At the r²SCAN+rVV10 level, BaGa2GeS6 (BGGS) (#1) shows a bulk modulus B of 40 GPa.

According to HSE06, ordered Mg0.5Zn0.5S (#122) has a volume per atom of 21.4 Å³/atom.

At the Boltzmann equation in r²SCAN, with Sr's mass set to 137.3 level, Y6Ca2SrO12 (#174) (temperature: 300, mass of: Sr, mass: 137.3) shows a relative coherence contribution to the lattice thermal conductivity at 300 K (BTE, r2SCAN, one element's mass changed) of 37.12 %, a relative weight of four-phonon processes in the scattering of heat-conducting phonons at 300 K after changing the mass of one atomic species (r2SCAN Boltzmann transport) of 13.7 %, a κ-weighted median phonon MFP at 300 K with mass substitution on one element (Boltzmann transport, r2SCAN meta-GGA) of 2.5 nm, a BTE-calculated LTC along the a axis at 300 K using r2SCAN with one element assigned a different mass of 1.17 W m-1 K-1, a phonon thermal conductivity along the b axis at T = 300 K from r²SCAN Boltzmann transport calculations with the mass of one atomic species modified of 1.17 W m-1 K-1 and a lattice thermal conductivity along the c axis at 300 K (BTE, r2SCAN, one element's mass modified) of 2.86 W m-1 K-1.

At the r2SCAN level, CuAsO4 (Cmcm) shows a ρ of 5.14 g/cm3, an E_hull (compound itself excluded from the hull) of 94 meV per atom, a crystal binding energy relative to isolated atoms of 3.95 eV per atom and a N(E_F) of 0.22 per eV per atom.